Computed values

At the DFT-PBEsol level, CsOs2O6 (space group Fd-3m) (remark: doubtful: the average over energy may be far from the value at the Fermi level itself, and can even change the other way) shows a density of states within about 0.4 eV of the Fermi energy of 0.616 states/eV per atom. At the DFT-PBEsol level, Si_P in TlPbPS₄ (space group Pnma, orthorhombic) (sublattice concentration 1/4) (remark: doubtful) shows a net magnetic moment of the simulation cell (spin only) of 0.335 μ_B and a highest spin moment of any atom of 0.068 μ_B.